Hg4Pt (Im-3m, No. 229); r²SCAN; bulk modulus 76 GPa
C14H8Br2 (C2/c); r²SCAN+rVV10; hole effective mass at 11° from the c axis 2.8 m_0; mh* (∥ b) 2.9 m_0; effective mass of holes at 11° to the bc-plane normal 4.7 m_0
C5H5NS (P21/c); r²SCAN+rVV10 shifted to the HSE06 gap; n∞ 1.98; ion-clamped dielectric constant 3.94; index of refraction at 589 nm 2.11; birefringence in the long-wavelength limit 0.521; optical birefringence at 589 nm 0.648; Abbe coefficient 9.4
Li2CaGeSe4 (I-42m); r²SCAN; me* (∥ ab) 0.43 m_0; c-axis electron effective mass 0.36 m_0